Calculations on a Ga atom (bonded to 5 O; to 6 O without the defect; 2.27 Å from the defect) at an O vacancy (charge +2; the missing O was bonded to 2 In and 2 Ga; nearest metals Ga at 2.0 Å, Ga at 2.3 Å, In at 2.5 Å, In at 2.5 Å and Ga at 3.0 Å) in amorphous InGaZnO4 (cooled at 3 K/ps) with LAK on r2SCAN geometries (remark: such values missed their lab check; a learned potential made the glass) yield a ⁷¹Ga quadrupole coupling constant (C_Q) of 13.3 MHz.
With scalar-relativistic PBE0, we obtain for the isolated neutral K–Xe diatomic system (zero of energy at infinitely separated atoms, lowest electronic state obtained) (remark: not checked against measurements) a pair interaction energy at an interatomic distance of 0.25 Å of 10508.4 eV, a pair interaction energy at an interatomic distance of 0.3 Å of 6865.9 eV, a pair interaction energy at an interatomic distance of 0.35 Å of 4634.6 eV, a pair interaction energy at an interatomic distance of 0.4 Å of 3262.2 eV, a pair interaction energy at an interatomic distance of 0.45 Å of 2381.1 eV and a pair interaction energy at an interatomic distance of 0.5 Å of 1789.2 eV.
Calculations on Al on N's site in Ta4N5 in I4/m (the lowest of the inequivalent sites) with PBEsol on r2SCAN geometries (remark: not checked against measurements) yield a defect formation energy of dissolved Al, chemical potentials set by bulk Al and N2 of 2.85 eV.
With ωB97X-D3(BJ), we obtain for the reactant complex of the gas-phase ligand exchange Si(CH3)4 + AlCl3 → SiCl(CH3)3 + Al(CH3)Cl2 (singlet) a ΔS with respect to the free reactants at 298 K and 1 bar of -144.8 J/(mol K) and a net charge of the first reactant fragment from Hirshfeld population analysis of 0.27 e.
Calculations on HCO adsorbed on Al/Rh-terminated RhAl(110) with rev-vdW-DF2 (remark: this method missed its lab check) yield a ΔE_form with CH4, H2O and H2 gases as the energy reference of 1.37 eV.
With r2SCAN+rVV10, we obtain for a Na interstitial (Na_i) in monoclinic arsenic telluride (remark: this charge state isn't settled) a shortest Na–Te bond length, q = +1 of 2.97 angstrom.
Calculations on the F-C pair (FO–CO) in m-hafnium oxide (charge 0, spin 1/2, on the O site with 4 Hf at a mean 2.20 Å and the O site with 3 Hf at a mean 2.08 Å, about C1 symmetry, nucleus: O with 4 Hf at 2.15 to 2.29 Å, 2.57 Å from the atom with the most spin) with HSE06 (remark: this charge is never the stable one) yield a net p-electron spin within the atom's projector augmented-wave sphere of 0.048 electrons.
With ωB97M-V with measured sublimation enthalpies, we obtain for the reaction RuOF4(g) + 4/3 BH3(g) → Ru(s) + 4/3 BF3(g) + H2(g) + H2O(g) (remark: this method missed its lab check) a ΔH_rxn(298 K) of -12.25 eV.
Calculations on one impact of a neutral 6.8 eV Xe atom on bare Pt(111) (incident at 45° from the normal, on a line that passes 1.61 Å from Pt at the top and 0.84 Å from Pt at the top, slab at 0 K, at the moment of the greatest force on the projectile) with PBEsol on r2SCAN geometries (remark: not checked against measurements; one trajectory, not a mean) yield a potential energy referenced to the undisturbed surface and a distant projectile of 1.81 eV.
With r2SCAN + T-matrix and Boltzmann transport, we obtain for a Cd atom occupying a C lattice site (CdC) in 3C-silicon carbide (defect charge +4, conc. 1E20 cm-3, temp. 300 K, relaxation-time approx., w/o free-carrier scattering) (remark: this method missed its lab check on dopants that give free carriers; the defect's scattering is probably a little low) a phonon frequency at 50% cumulative lattice thermal conductivity of 5.1 THz and a phonon MFP Λ at κ_cum/κ_L = 50% of 230 nm.
Calculations on the reaction O(surface) + F2(g) → 2 F(surface) + 1/2 O2(g) on F-containing a-Al2O3 after O → 2 F exchange at 3.6 O/nm² (rearranged structure) (in-plane supercell area: 1.11 nm2) with r2SCAN+rVV10 (remark: not checked against measurements; a rebuilt layer, which a real surface needn't reach; one patch of a glass that a learned potential made) yield an average reaction energy from zero to this coverage of -4.75 eV.
Calculations on gaseous OsF4 (name: osmium tetrafluoride) with PBE0-D3(BJ)//ωB97X-D3(BJ) (remark: not checked against measurements) yield an anion vertical detachment energy of 4.01 eV.
With B2GP-PLYP-D3(BJ)//ωB97X-D3(BJ), we obtain for the gas-phase dissociative ionization e⁻ + GeHI2 → GeI2 + H⁺ + 2 e⁻ (remark: not checked against measurements) a 0 K thermochemical threshold energy of 15.00 eV.
Calculations on the gas-phase ion-pair formation e⁻ + c-C5H10 → C5H9⁺ (SMILES [CH]1CCCC1) + H⁻ + e⁻ (parent molecule: cyclopentane) with CCSD(T)//ωB97X-D3(BJ) (remark: not checked against measurements) yield a 0 K thermochemical threshold energy of 10.54 eV.
Calculations on Ru(cyclo[CH2CHCHCHCHCH]) adsorbed on Ru/Si-terminated CsCl-type RuSi(110) with r2SCAN+rVV10//rev-vdW-DF2 (remark: the same calculation in rev-vdW-DF2 missed its lab check) yield a formation energy relative to Ru(s), CH4(g) and H2(g) of 6.79 eV.
Calculations on interstitial Fe in wurtzite AlN in P63mc (charge +1, 3 unpaired electrons, no free-carrier scattering, averaged over directions) with PBEsol (partly with r2SCAN force constants) + T-matrix and Boltzmann transport (remark: the same calculation in r2SCAN missed its lab check on dopants that give free carriers; the defect's scattering is probably a little low; leaves out scattering by the defect's spin or reorientation) yield a n_defect for a 10% reduction in κ_L at 300 K of 4.4e+18 cm^-3 and a n_defect for a 50% reduction in κ_L at 300 K of 6.3e+19 cm^-3.